luzonite Ga3AlAs4, barium substituting for aluminum (BaAl), chemically ordered alloy | r²SCAN | Bader charge of the Ba atom in charge state +1: 1.27 e | Bader charge of the Ba atom in charge state 0: 1.29 e | Bader charge of the Ba atom in charge state -1: 1.29 e